r2SCAN with HSE06 band edges predicts that Sn on Ba's site in rhombohedral BaTiO3 (space group R3m) (remark: the host's gap is unsure) has an ε(0/2+) − E<sub>v</sub> of 1.73 eV and an E<sub>c</sub> − ε(0/2+) of 2.23 eV.
PBEsol ΔSCF on HSE06 geometries gives a Ge atom (bonded to 5 O at 1.75 to 2.00 Å; 3.3 Å from the defect's centre; 2.9 Å into the amorphous GeO2 from the interface) at interstitial H (charge -1; 0.1 Å into the amorphous GeO2 from the interface) in a stack of GeO<sub>2</sub>/Ge(001) (remark: atoms' shifts narrowly missed their lab check; one small model of the interface; includes a wider rearrangement of the stack; atoms move off their sites) a Ge 2p BE shift vs. the same atom without the defect of -0.45 eV, an initial-state part of the defect-induced Ge 2p BE shift (same atom, with vs. without the defect) of -0.54 eV and a core-hole screening contribution to the Ge 2p shift with respect to the same atom in the absence of the defect of 0.09 eV.
HSE06 hybrid DFT predicts that C on O's site next to Ca on Al's site in α-Al2O3 (space group R-3c) (charge -1, spin 1, about C1 symmetry, nucleus: Al with 5 O at 1.86 to 2.01 Å and 1 C at 1.94 Å, 1.94 Å from the atom with the most spin) (remark: the isotropic part lacks core polarization) has an isotropic ²⁷Al HFCC of 27.5 MHz and a ²⁷Al anisotropic hyperfine constant b (A∥ = a + 2b) of 5.21 MHz.
r2SCAN meta-GGA predicts that titanium replacing gallium at the arsenic core of the Lomer edge dislocation in gallium monoarsenide (space group F-43m, cubic) (Burgers vector 1/2⟨110⟩, line along ⟨110⟩, glide plane (001), core structure: 5/7 ring, one defect per 16.0 Å of line) (remark: this method missed its lab check in Si; may be much too strong, as the cell's other dislocations add to the shear; includes the potential of a charged line, which depends on the cell; the crystal between the cell's cores is strongly sheared) has a defect–dislocation interaction energy at defect charge q = -1, with attraction counted as positive of 1.23 eV.
r2SCAN+rVV10 predicts that the band of the symmetric N-C stretch of CH3 bonded to N (one mode per cell) at the reacting site after the step SiMe3(NMe2) → SiMe3* + NMe2* on pristine InAs(110) (in-plane cell area of 1.6 nm²) (remark: the product may have lower forms) has an average length of the bonds undergoing the stretching vibration of 1.445 Å and an interatomic force constant along the bond axis, from the Cartesian Hessian of 20.9 eV/Å².
HISS + transition-state theory with r2SCAN prefactors gives interstitial H in amorphous InGaZnO4 of low density (5.53 g/cm³) (mean over sites) (remark: a learned potential made the glass; not checked against measurements; in r2SCAN it would probably ionise first at some sites) a log10(rate/s⁻¹) at T = 100 °C, metal-bound H hopping to another metal by the lowest-barrier path, charge -1 of 0.5, a log10(rate/s⁻¹) at T = 250 °C, metal-bound H hopping to another metal by the lowest-barrier path, charge -1 of 4.1 and a log10(rate/s⁻¹) at T = 400 °C, metal-bound H hopping to another metal by the lowest-barrier path, charge -1 of 6.0.
HSE06 on r2SCAN geometries predicts that α-Ga<sub>2</sub>O<sub>3</sub> (R-3c) doped with W on 3.12% of the Ga sites (1.3×10²¹ cm⁻³) (periodic charge-neutral dopants, lattice of the undoped crystal from r2SCAN, site point group 3, no spin-orbit coupling) (remark: not checked against measurements) has a doped-to-undoped conduction band velocity ratio at the filling level for one electron per dopant, corrected for supercell band folding of 0.99, a retained spectral weight (unfolded conduction band, at the level for 1 electron/dopant) of 98 %, a site-projected CB weight on W (at the filling level for 1 electron/dopant) of 0.7 % and a CB weight on replaced host atom (undoped, at E<sub>F</sub> for n = N<sub>dopant</sub>) of 1.6 %.
r2SCAN+rVV10//rev-vdW-DF2 predicts that solid Mn(C12H28NP2S2)2 (C12H28NP2S2 has SMILES CC(C)P(=S)(N=P([S-])(C(C)C)C(C)C)C(C)C) (molecular solid crystallizing in P-1, primitive cell containing 2 formula units) (remark: the same calculation in rev-vdW-DF2 missed its lab check on differences between like compounds) has an electronic sublimation energy (no vibrational corrections) of 212.9 kJ/mol and a subl. enthalpy (298 K, ΔE<sub>static</sub> − 2RT approximation) of 207.9 kJ/mol.
rev-vdW-DF2//r2SCAN+rVV10 predicts that the reaction O-Si(OEt)3* + H2O → O-Si(OH)(OEt)2* + EtOH (co-reactant's ligand exchange; following O-H* + Si(OEt)4 → O-Si(OEt)3* + EtOH; the grafted Si is bonded to two O of the surface) on hydroxylated monoclinic HfO2(-111), with 2.3 terminal OH and 2.3 bridging OH per nm² (1.31 nm² cell) (remark: not checked against measurements) has an adsorption energy before reaction, E(adsorbed) − E(separated) of -1.21 eV and a best-site reaction energy including product desorption, from separated reactants to separated products (best of the sites found) of 0.08 eV.
r2SCAN+rVV10 predicts that polar orthorhombic (Pca21) ZrO<sub>2</sub> with La on 6.25% of the cation sites and compensating vacancies on 1.56% of the O sites (polar-phase (111) in-plane lattice, ε<sub>∥</sub> = -3%, this phase in its lowest-energy epitaxial orientation, single quasirandom Zr<sub>30</sub>La<sub>2</sub>O<sub>63</sub> supercell) has an average effective coordination number of La of 7.1, an average bond distance of La to its bonded neighbors of 2.397 Å, an average effective coordination number of Zr of 6.5, an average bond distance of Zr to its bonded neighbors of 2.122 Å, an average effective coordination number of O of 3.3 and an average bond distance of O to its bonded neighbors of 2.128 Å.
PBEsol on rescaled r2SCAN geometries gives a substrate-free layer, 1.75 nm thick, parallel to the (100) plane of cobalt monosilicide (space group P2<sub>1</sub>3, cubic) (film of 32 atomic layers, two mixed Co/Si surfaces cut 0.87 Å above the underlying Co/Si layer, top surface covered with an ordered oxygen adlayer of 5.2 atoms nm⁻²) a Fermi-level DOS normalized per conductor atom of 0.498 states/(eV atom).
DFT (PBEsol) predicts that wurtzite AlN with B on 8.33% of the cation sites and La on 8.33% of the cation sites (stress-free, one quasi-random Al40B4La4N48 cell, lowest unconstrained path found for polarization reversal in 48 formula units) (remark: not checked against measurements) has a polarization switching barrier of 52.0 meV per formula unit.
r2SCAN+rVV10 predicts that the band of the symmetric Mo-Si stretch of SiH bonded to three Mo (one mode per cell) at the reacting site after the step SiH3(NiPr2) → SiH3* + NiPr2* on clean Mo(110) (in-plane cell area of 1.1 nm²) (remark: not checked against measurements; the product may have lower forms) has an I<sub>IR</sub> per cell (E ⊥ surface) of 0.9 km/mol.
HSE06 on r2SCAN geometries gives F-43m GaP containing 7.7×10²⁰ cm⁻³ of Be_Ga defects (3.12% of Ga sites) (neutral dopants in a periodic supercell, undoped r2SCAN lattice parameters, without SOC) (remark: not checked against measurements) a L-valley energy relative to the conduction band minimum in the undoped host of 0.240 eV, a dopant-induced change in the L-valley offset from the conduction band edge of -0.004 eV, a conduction valley offset ΔE<sub>Γ</sub> from the band edge (undoped host) of 0.508 eV and a doping-induced change in the conduction valley offset E<sub>Γ</sub> − E<sub>c</sub> of 0.003 eV.
PBE0-D3(BJ)//ωB97X-D3(BJ) predicts that the gas-phase dissociative electron attachment e⁻ + Ti(tBu)(OMe)3 → Ti(OMe)3⁻ + tBu (remark: not checked against measurements) has a reaction threshold energy from thermochemistry at 0 K of 2.02 eV.
r2SCAN meta-GGA predicts that an O atom (bonded to 2 Ga and 1 Zn; 2.45 Å from the defect) at interstitial H (charge -1; as H on metal; nearest metals Zn at 1.6 Å, Ga at 1.9 Å, Ga at 2.9 Å, Ga at 2.9 Å and Ga at 3.0 Å) in amorphous GaZnO_x (Ga/Zn = 2/1) (remark: not checked against measurements; a learned potential made the glass; usually not the lowest form at this charge; without the cell's charged background, about 0.2 eV higher per unit of positive charge; with the core hole its sign may differ) has an O 1s binding energy shift without final-state effects, relative to the O average in the defect-free film of -0.76 eV and an O 1s binding energy shift in the initial-state approximation, relative to the same atom without the defect of -0.26 eV.